Calculated properties

When the reaction SbH3(g) → SbH2* + H* (dissociative adsorption) at two neighbouring atoms of a step's edge (bare Si and bare Si) on otherwise H-passivated Si(001)-2×1 surface with non-rebonded SB steps (A = 4.73 nm² per surface cell) is calculated with r²SCAN+rVV10 (remark: this method missed its lab check on barriers; a spin crossing wasn't calculated; no saddle was found; the barrier from the intact adsorbed state is unknown), the activation barrier (from the start of the path) is 0.00 eV.
When the etch step (*O)Si(OH)3 + H2O(g) → *OH + Si(OH)4(g) (H2O breaking the last Si-O back bond; once the site has reacted with 2 H2O) on amorphous SiO2 with 1.4 free OH per nm² (at the Si that starts bonded to O at 1.61, O at 1.63, O at 1.63 and O at 1.63 Å, whose 1.63 Å bond breaks, 1.45 nm² cell) is calculated with RPBE//r²SCAN+rVV10 (remark: r2SCAN+rVV10 missed its lab check on barriers; one patch of a glass that a learned potential made; one site of one small amorphous model; the reference surface relaxed to a lower form; the surface is metastable, as it has a lower form), the activation barrier (from the adsorbed state) is 1.74 eV, the transition-state energy (relative to the separated reactants) is 1.37 eV, the reverse barrier (from the adsorbed products) is 1.19 eV and the overall barrier (largest rise from any state to a later one, desorption included) is 1.74 eV.
We ran HSE06-D3(BJ)//r²SCAN+rVV10 with a CCSD(T) cluster correction on the reaction N-H* + AlH3(NMe3) → N-AlH2(NMe3)* + H2 (first ligand exchange) on (0001) face of β-Si₃N₄ bearing 6.0 NH₂ and 6.0 NH per 100 Å² (in-plane supercell area of 1.50 nm²) (remark: r2SCAN+rVV10 missed its lab check on barriers) and found that its activation barrier (from the adsorbed state) is 1.26 eV, its transition-state energy (relative to the separated reactants) is 0.40 eV and its reverse barrier (from the adsorbed products) is 1.65 eV.
When the reaction PH3(g) + Cl* → PH2* + HCl(g) (exchange with a surface group; the two bonds swap partners) at a surface Ge atom on Cl-terminated Ge(110) (A = 1.36 nm² per surface cell) is calculated with ωB97M-V//r²SCAN+rVV10 with a CCSD(T) cluster correction (remark: not checked against measurements; includes the strain of a crowded layer), the activation barrier (from the adsorbed state) is 2.18 eV, the transition-state energy (relative to the separated reactants) is 1.98 eV, the reverse barrier (from the adsorbed products) is 2.22 eV and the overall barrier (largest rise from any state to a later one, desorption included) is 2.18 eV.